Simulation summary

Crystal	Symmetry	System	Method	Result
ZrTiNSe	R3m	same cell size and shape as ZrTiCSe	LDA (VWN)	DOS near E_F (about ±0.2 eV) 0.588 states/eV per atom; Fermi-surface average of v_F 3.893 10⁵ m/s
TaAg2Cu3	P4mm	-	HSEsol+SOC	DOS near E_F (about ±0.2 eV) 0.426 states/eV per atom